transition-state theory on rev-vdW-DF2//r2SCAN+rVV10 run on clean a-InGaZnO₄ slab, reaction ZrCl4 → ZrCl3* + Cl* (dissociative adsorption), slab area 1.16 nm² per cell (remark: r2SCAN+rVV10 missed its lab check on barriers; one patch of a glass that a learned potential made) finished: log10 of the rate constant of crossing the barrier in s⁻¹ (from the adsorbed state, 100 °C) = 6.5, log10 of the rate constant of crossing the barrier in s⁻¹ (from the adsorbed state, 200 °C) = 7.7, log10 of the rate constant of crossing the barrier in s⁻¹ (from the adsorbed state, 300 °C) = 8.5, log10 of the rate constant of crossing the barrier in s⁻¹ (from the adsorbed state, 400 °C) = 9.0